Relaxed structures from a DFT study of Ge on As's site at the As core of the 90° Shockley partial in GaAs (F-43m)

They can include metastable forms and reference structures, such as a clean host or a free molecule. Learned potentials proposed many of the starting structures, and made any amorphous part.

The defect in the dipole's cell (As287Ga288Ge, charge -1), relaxed in r2SCAN:
576
Lattice="19.6274 -19.6999 0.0151 21.968 19.6999 -0.0305 0 0 16.0337" pbc="T T T"
Ga 22.719 -15.998 0.01
As 15.676 -13.536 0.01
As 22.621 -13.541 0.007
Ga 17.996 -12.713 0.011
As 17.968 -10.251 0.008
As 10.981 -10.248 0.021
Ga 20.288 -9.435 0.006
As 20.325 -6.976 0.007
As 27.201 -6.994 0
Ga 22.643 -6.152 0.003
Ga 29.503 -6.198 0.021
Ga 8.596 -6.113 0.017
Ga 15.704 -6.138 0.001
As 29.58 -3.753 0.016
As 8.503 -3.657 0.017
As 22.766 -3.692 0.001
Ga 3.808 -2.865 0.014
Ga 18.192 -2.868 0.001
Ga 25.088 -2.863 -0.006
As 18.535 -0.424 0.001
Ga 1.104 0.414 0.021
As 35.432 2.812 0.002
As 21.144 2.87 -0.004
As 14.36 3 -0.009
Ga 16.642 3.75 0
Ga 23.477 3.706 -0.006
Ga 37.738 3.701 -0.013
As 30.601 6.114 0.028
As 16.712 6.184 0.006
As 23.585 6.162 -0.002
Ga 19.005 6.991 -0.002
Ga 25.916 6.976 0.002
Ga 32.939 6.961 -0.001
As 12.133 9.41 -0.013
As 19.023 9.437 0.002
As 25.948 9.438 -0.002
Ga 14.429 10.208 0.026
Ga 21.32 10.265 -0.006
Ga 28.273 10.265 0.01
As 21.279 12.719 -0.01
As 28.246 12.729 -0.006
Ga 16.682 13.473 -0.01
Ga 23.581 13.544 -0.012
As 23.472 15.999 -0.022
Ga 18.841 16.8 -0.022
As 3.447 -0.415 0.078
Ga 7.909 0.398 0.058
Ga 30.601 3.626 0.075
As 14.401 12.644 0.069
Ga 31.88 -2.956 0.204
Ga 13.889 0.618 0.27
Ge 32.417 -0.625 0.732
Ga 11.644 0.609 1.303
As 34.715 -0.609 1.755
Ga 12.179 -6.047 1.943
As 12.242 -3.565 1.852
Ga 24.332 0.424 1.933
As 10.97 2.931 1.895
Ga 8.703 7.011 1.945
As 16.975 -16.821 2.009
Ga 19.278 -15.989 2.014
As 19.167 -13.535 2.012
As 26.045 -13.507 1.989
Ga 14.467 -12.746 2.015
Ga 21.473 -12.717 2.01
As 14.466 -10.261 2.009
As 21.438 -10.261 2.007
As 28.306 -10.259 1.989
Ga 30.615 -9.506 2.002
Ga 9.818 -9.385 2.029
Ga 16.8 -9.433 2.014
Ga 23.74 -9.434 2.007
As 30.608 -7.081 2.009
As 16.841 -6.964 2.019
As 23.769 -6.982 2.006
As 9.829 -6.893 2.016
Ga 19.178 -6.152 2.012
Ga 26.075 -6.173 2
As 5.024 -3.668 2.026
As 19.307 -3.692 2.017
As 26.17 -3.718 1.998
Ga 35.103 -3.012 2.013
Ga 21.645 -2.858 2.002
Ga 28.476 -2.923 2.002
Ga 14.686 -2.808 1.979
As 28.786 -0.467 1.966
As 21.974 -0.41 1.985
Ga 17.502 0.41 2.032
Ga 39.267 0.422 1.97
As 4.236 2.872 1.999
As 17.718 2.868 2.005
As 24.641 2.872 1.987
Ga 34.135 3.564 2.006
Ga 20.021 3.697 2.004
Ga 27.017 3.667 1.996
Ga 6.491 3.753 1.96
Ga 13.212 3.82 1.969
As 27.092 6.139 2
As 34.1 6.072 1.993
As 13.27 6.238 2.002
As 20.13 6.153 2.003
Ga 29.439 6.949 2.039
Ga 15.575 6.984 2.01
Ga 22.438 6.986 2.002
As 15.581 9.418 2.025
As 22.473 9.445 2.001
As 29.463 9.437 2.014
Ga 17.87 10.242 2.007
Ga 24.787 10.272 2.001
As 17.829 12.688 2.005
As 24.761 12.733 1.995
Ga 20.113 13.525 1.996
Ga 27.078 13.572 2.001
As 20.002 15.977 1.982
Ga 22.28 16.816 1.98
As 21.957 19.272 1.984
Ga 32.893 -6.293 2.12
Ga 7.345 -2.79 2.064
As 15.212 -0.398 2.06
Ga 4.648 0.423 2.065
As 31.696 2.777 2.136
As 32.854 -3.875 2.224
As 7.032 -0.337 2.203
Ga 31.066 0.365 2.439
As 11.756 -0.36 3.633
Ga 35.696 0.393 3.84
Ga 11.193 -2.748 3.913
As 38.085 -0.429 3.925
Ga 27.638 0.403 3.91
Ga 9.858 3.801 3.924
As 9.846 6.232 3.942
As 20.436 -16.825 4.017
Ga 22.728 -15.996 4.021
As 15.674 -13.546 4.013
As 22.617 -13.545 4.014
Ga 17.995 -12.721 4.014
Ga 24.908 -12.722 4.008
As 10.982 -10.259 4.026
As 17.97 -10.261 4.013
As 24.865 -10.276 4.008
Ga 27.161 -9.476 3.997
Ga 13.305 -9.386 4.004
Ga 20.289 -9.442 4.011
As 20.327 -6.984 4.011
As 27.159 -7.044 4.005
As 13.324 -6.896 3.983
Ga 29.469 -6.327 4.009
Ga 22.64 -6.155 4.008
Ga 15.681 -6.108 4.021
Ga 8.674 -5.998 4.027
As 29.46 -3.913 3.997
As 36.237 -3.772 4.029
As 22.76 -3.7 4.004
As 15.779 -3.642 4.03
As 8.7 -3.49 4.031
Ga 3.783 -2.876 4.018
Ga 25.076 -2.877 3.998
Ga 18.162 -2.849 4.018
As 3.444 -0.421 4.017
As 25.338 -0.424 3.98
Ga 1.125 0.419 3.994
Ga 14.055 0.396 4.047
Ga 20.874 0.419 4.023
As 28.15 2.829 4.026
As 35.412 2.844 3.988
As 14.286 2.869 3.957
As 21.157 2.871 4.004
As 7.573 2.998 3.99
Ga 16.581 3.682 4.002
Ga 23.49 3.701 3.995
Ga 37.743 3.693 3.975
As 16.682 6.137 4.012
As 23.598 6.164 4
Ga 32.941 6.946 4.005
Ga 12.137 7.017 4.003
Ga 18.981 6.961 4.006
Ga 25.929 6.988 4.001
As 12.129 9.443 4.01
As 19.011 9.413 4.006
As 25.971 9.459 4
Ga 14.44 10.192 4.04
Ga 21.308 10.251 4.005
Ga 28.302 10.305 4.009
As 21.271 12.705 3.999
As 28.306 12.79 3.999
Ga 16.688 13.482 4.02
Ga 23.571 13.533 3.996
As 23.455 15.987 3.986
Ga 18.848 16.819 3.982
As 18.525 -0.407 4.076
Ga 30.572 3.619 4.124
As 30.594 6.108 4.075
As 14.424 12.617 4.08
Ga 31.675 -3.038 4.226
Ga 8.071 0.609 4.289
As 31.137 -0.635 4.768
Ga 10.309 0.6 5.326
As 28.84 -0.621 5.773
As 34.783 -0.478 5.912
Ga 39.256 0.416 5.926
As 10.941 2.923 5.906
As 16.956 -16.827 6.014
Ga 19.267 -15.999 6.019
As 19.159 -13.542 6.021
As 26.044 -13.504 6.025
Ga 14.506 -12.705 6.017
Ga 21.467 -12.724 6.02
As 21.43 -10.268 6.018
As 28.309 -10.259 6.002
As 14.484 -10.235 6.005
Ga 30.611 -9.48 6.029
Ga 9.818 -9.39 6.029
Ga 16.815 -9.425 6.015
Ga 23.732 -9.444 6.011
As 30.604 -7.051 6.037
As 16.854 -6.964 6.01
As 23.755 -6.995 6.014
As 9.828 -6.898 6.029
Ga 19.188 -6.153 6.014
Ga 26.06 -6.203 6.011
Ga 12.175 -6.05 6.007
As 26.127 -3.758 6.012
As 4.999 -3.697 6.014
As 19.317 -3.698 6.01
As 12.229 -3.563 6.005
Ga 28.426 -3.027 5.985
Ga 21.653 -2.865 6.011
Ga 35.079 -2.942 6.012
Ga 7.306 -2.809 6.014
As 21.984 -0.418 6.021
Ga 24.301 0.436 6.002
As 4.233 2.877 6.013
As 17.697 2.863 6.012
As 24.621 2.882 6.01
Ga 13.232 3.712 5.971
Ga 20.015 3.686 6.005
Ga 26.979 3.699 6
Ga 34.236 3.681 6.029
Ga 6.497 3.756 6.019
As 20.124 6.145 6.009
As 34.153 6.149 6.008
As 13.257 6.161 5.991
As 27.079 6.162 6.014
Ga 8.709 7.002 5.963
Ga 15.556 6.956 6.019
Ga 22.436 6.975 6.004
Ga 29.422 6.98 6.049
As 15.576 9.396 6.04
As 22.47 9.433 6.006
As 29.456 9.457 6.023
Ga 17.869 10.219 6.012
Ga 24.784 10.257 6.004
As 17.84 12.664 6.01
As 24.751 12.716 5.999
Ga 20.116 13.528 6.002
Ga 27.066 13.55 5.996
As 20.007 15.985 5.989
Ga 22.287 16.825 5.991
As 21.981 19.285 5.969
Ga 32.901 -6.286 6.089
Ga 14.642 -2.78 6.057
As 6.751 -0.4 6.094
Ga 4.47 0.414 6.055
Ga 17.326 0.418 6.072
As 31.908 2.82 6.143
As 32.865 -3.854 6.165
As 14.932 -0.331 6.198
Ga 32.549 0.429 6.448
As 10.2 -0.386 7.636
Ga 10.815 -2.773 7.912
As 25.503 -0.421 7.943
Ga 27.897 0.416 7.901
Ga 35.927 0.384 7.874
Ga 9.873 3.771 7.926
As 20.43 -16.826 8.026
Ga 22.72 -15.997 8.027
As 15.678 -13.533 8.026
As 22.623 -13.539 8.024
Ga 17.999 -12.711 8.028
Ga 24.905 -12.679 8.017
As 10.981 -10.251 8.037
As 17.968 -10.25 8.025
As 24.879 -10.236 8.017
Ga 13.314 -9.415 8.014
Ga 20.289 -9.435 8.023
Ga 27.184 -9.436 8.006
As 20.324 -6.976 8.024
As 27.203 -6.989 8.017
As 13.355 -6.942 7.99
Ga 22.642 -6.153 8.02
Ga 29.508 -6.198 8.036
Ga 8.596 -6.113 8.034
Ga 15.704 -6.139 8.017
As 36.226 -3.795 8.002
As 8.504 -3.657 8.034
As 15.832 -3.683 8.012
As 22.764 -3.693 8.019
As 29.564 -3.742 8.029
Ga 3.81 -2.864 8.032
Ga 18.192 -2.868 8.019
Ga 25.085 -2.864 8.011
As 18.534 -0.424 8.019
As 38.228 -0.437 7.963
Ga 1.109 0.415 8.038
Ga 20.854 0.421 8.004
As 35.443 2.823 8.017
As 7.629 2.88 7.999
As 21.143 2.87 8.014
As 28.186 2.857 7.982
As 14.36 2.999 8.008
Ga 16.643 3.748 8.017
Ga 23.474 3.707 8.011
Ga 37.753 3.707 8.003
As 30.601 6.106 8.045
As 9.841 6.205 7.962
As 16.713 6.182 8.023
As 23.583 6.162 8.015
Ga 12.139 6.98 7.992
Ga 19.006 6.989 8.015
Ga 25.913 6.977 8.019
Ga 32.939 6.956 8.014
As 12.133 9.411 8.004
As 19.025 9.435 8.02
As 25.948 9.439 8.015
Ga 14.43 10.206 8.042
Ga 21.321 10.264 8.011
Ga 28.272 10.268 8.026
As 21.282 12.718 8.007
As 28.246 12.731 8.01
Ga 16.687 13.465 8.006
Ga 23.583 13.543 8.005
As 23.475 15.998 7.995
Ga 18.847 16.797 7.995
As 3.45 -0.414 8.096
Ga 7.91 0.399 8.074
Ga 30.593 3.616 8.095
As 14.403 12.644 8.084
Ga 31.878 -3.015 8.229
Ga 13.889 0.617 8.287
As 32.433 -0.625 8.738
Ga 11.644 0.609 9.319
As 34.726 -0.616 9.758
As 12.242 -3.566 9.868
As 10.97 2.93 9.912
As 16.98 -16.818 10.027
Ga 19.284 -15.987 10.032
As 19.169 -13.533 10.029
As 26.045 -13.506 10.005
Ga 14.47 -12.746 10.032
Ga 21.474 -12.715 10.026
As 14.466 -10.262 10.026
As 21.44 -10.26 10.024
As 28.307 -10.257 10.006
Ga 30.617 -9.506 10.019
Ga 9.818 -9.386 10.045
Ga 16.801 -9.433 10.031
Ga 23.742 -9.433 10.024
As 30.607 -7.08 10.026
As 16.841 -6.964 10.036
As 23.771 -6.981 10.023
As 9.829 -6.894 10.033
Ga 19.178 -6.152 10.03
Ga 26.076 -6.173 10.019
Ga 12.179 -6.047 9.96
As 5.025 -3.667 10.044
As 19.307 -3.692 10.035
As 26.169 -3.717 10.016
Ga 35.106 -3.037 10.024
Ga 21.645 -2.858 10.021
Ga 28.476 -2.932 10.032
Ga 14.685 -2.808 9.996
As 28.793 -0.474 9.966
As 21.973 -0.41 10.004
Ga 17.501 0.41 10.05
Ga 24.329 0.425 9.953
Ga 39.272 0.428 9.986
As 4.237 2.872 10.016
As 17.718 2.867 10.022
As 24.639 2.873 10.005
Ga 34.153 3.567 10.024
Ga 20.021 3.698 10.022
Ga 27.014 3.669 10.016
Ga 6.491 3.754 9.977
Ga 13.212 3.819 9.986
As 27.09 6.14 10.016
As 34.1 6.072 10.011
As 13.271 6.237 10.018
As 20.129 6.153 10.021
Ga 8.704 7.011 9.962
Ga 15.576 6.982 10.026
Ga 22.437 6.987 10.02
As 15.583 9.416 10.04
As 22.473 9.444 10.018
As 29.462 9.438 10.028
Ga 17.871 10.24 10.024
Ga 24.787 10.272 10.018
As 17.831 12.687 10.023
As 24.762 12.733 10.013
Ga 20.115 13.523 10.012
Ga 27.079 13.573 10.018
As 20.004 15.976 10
Ga 22.283 16.816 9.997
As 21.96 19.273 10
Ga 32.893 -6.299 10.132
Ga 7.346 -2.79 10.081
As 15.211 -0.399 10.078
Ga 4.651 0.424 10.082
As 31.706 2.771 10.15
Ga 29.437 6.951 10.053
As 7.034 -0.336 10.22
As 32.853 -3.87 10.257
Ga 31.041 0.388 10.48
As 11.755 -0.36 11.649
Ga 11.193 -2.748 11.93
As 38.081 -0.432 11.928
Ga 27.657 0.402 11.928
Ga 35.693 0.404 11.91
Ga 9.858 3.801 11.941
As 20.438 -16.824 12.035
Ga 22.729 -15.995 12.038
As 15.674 -13.544 12.032
As 22.618 -13.544 12.031
Ga 17.996 -12.72 12.031
Ga 24.909 -12.721 12.025
As 10.982 -10.258 12.042
As 17.971 -10.26 12.03
As 24.866 -10.275 12.025
Ga 27.162 -9.475 12.015
Ga 13.305 -9.385 12.022
Ga 20.29 -9.441 12.028
As 20.329 -6.983 12.028
As 27.162 -7.042 12.023
As 13.324 -6.896 12
Ga 29.472 -6.327 12.031
Ga 22.642 -6.153 12.025
Ga 15.681 -6.108 12.038
Ga 8.674 -5.998 12.044
As 29.468 -3.912 12.021
As 22.764 -3.698 12.021
As 15.779 -3.642 12.047
As 8.7 -3.491 12.048
Ga 3.783 -2.876 12.035
Ga 25.08 -2.875 12.018
Ga 18.162 -2.849 12.036
As 3.445 -0.421 12.033
As 25.353 -0.421 11.992
Ga 1.128 0.42 12.01
Ga 20.874 0.42 12.041
As 28.155 2.83 12.04
As 14.285 2.87 11.974
As 21.157 2.871 12.021
As 35.413 2.852 12.013
As 7.573 2.998 12.006
Ga 16.581 3.683 12.019
Ga 23.49 3.702 12.014
Ga 37.747 3.695 11.994
As 16.682 6.137 12.029
As 9.846 6.232 11.958
As 23.598 6.164 12.018
Ga 32.941 6.947 12.025
Ga 12.137 7.017 12.02
Ga 18.981 6.961 12.023
Ga 25.93 6.988 12.019
As 12.129 9.442 12.027
As 19.011 9.413 12.024
As 25.971 9.459 12.018
Ga 21.308 10.25 12.022
Ga 28.302 10.305 12.025
As 21.271 12.705 12.017
As 28.307 12.789 12.016
Ga 16.687 13.484 12.035
Ga 23.571 13.532 12.013
As 23.456 15.986 12.004
Ga 18.848 16.816 11.997
As 36.233 -3.768 12.05
As 18.524 -0.406 12.094
Ga 14.054 0.396 12.064
Ga 30.577 3.626 12.145
As 30.594 6.11 12.082
Ga 14.44 10.191 12.052
As 14.424 12.616 12.092
Ga 31.679 -3.033 12.27
Ga 8.071 0.609 12.306
As 31.18 -0.621 12.797
Ga 10.309 0.6 13.344
As 28.867 -0.625 13.783
As 34.755 -0.478 13.941
Ga 39.253 0.416 13.943
As 10.941 2.923 13.923
As 16.955 -16.827 14.033
Ga 19.266 -15.999 14.037
As 19.159 -13.542 14.039
As 26.043 -13.505 14.043
Ga 14.505 -12.702 14.036
Ga 21.467 -12.724 14.037
As 21.431 -10.268 14.035
As 28.308 -10.262 14.019
As 14.485 -10.233 14.022
Ga 30.609 -9.482 14.047
Ga 9.818 -9.39 14.046
Ga 16.816 -9.423 14.032
Ga 23.732 -9.444 14.028
As 16.855 -6.963 14.027
As 23.757 -6.994 14.031
As 9.829 -6.898 14.045
Ga 19.189 -6.152 14.031
Ga 26.062 -6.201 14.03
Ga 12.176 -6.05 14.024
As 26.134 -3.755 14.029
As 4.999 -3.698 14.032
As 19.318 -3.697 14.026
As 12.229 -3.563 14.022
Ga 28.438 -3.03 14.016
Ga 21.655 -2.864 14.027
Ga 35.065 -2.936 14.034
Ga 7.305 -2.809 14.031
As 21.99 -0.418 14.035
Ga 24.311 0.436 14.018
As 4.232 2.877 14.03
As 17.697 2.864 14.029
As 24.624 2.882 14.026
Ga 13.232 3.713 13.987
Ga 20.015 3.686 14.022
Ga 26.984 3.696 14.021
Ga 6.497 3.755 14.036
As 20.124 6.146 14.026
As 13.257 6.162 14.008
As 27.081 6.16 14.03
As 34.154 6.154 14.027
Ga 8.708 7.001 13.98
Ga 15.555 6.958 14.035
Ga 22.436 6.975 14.022
As 22.47 9.434 14.023
As 29.457 9.456 14.038
Ga 17.867 10.223 14.029
Ga 24.785 10.257 14.022
As 17.836 12.668 14.028
As 24.751 12.716 14.016
Ga 20.114 13.529 14.018
Ga 27.066 13.549 14.014
As 20.005 15.985 14.006
Ga 22.285 16.825 14.006
As 21.979 19.285 13.979
As 30.603 -7.056 14.057
Ga 32.901 -6.292 14.103
Ga 14.641 -2.78 14.074
As 6.75 -0.4 14.111
Ga 4.469 0.413 14.072
Ga 17.326 0.419 14.089
As 31.898 2.837 14.144
Ga 34.224 3.687 14.053
Ga 29.424 6.978 14.064
As 15.574 9.399 14.056
As 32.863 -3.873 14.193
As 14.932 -0.33 14.215
Ga 32.522 0.454 14.556
As 10.2 -0.386 15.653
Ga 10.815 -2.773 15.929
Ga 27.913 0.413 15.922
Ga 35.92 0.363 15.911
Ga 9.872 3.771 15.943
As 20.428 -16.827 16.043
Ga 24.903 -12.681 16.034
As 24.876 -10.238 16.034
Ga 13.314 -9.413 16.031
Ga 27.18 -9.439 16.023
As 13.355 -6.94 16.007
As 36.22 -3.788 16.023
As 15.832 -3.682 16.029
As 25.512 -0.421 15.957
As 38.229 -0.437 15.974
Ga 20.857 0.421 16.018
As 7.629 2.879 16.016
As 28.194 2.856 15.999
As 9.841 6.204 15.979
Ga 12.139 6.981 16.01
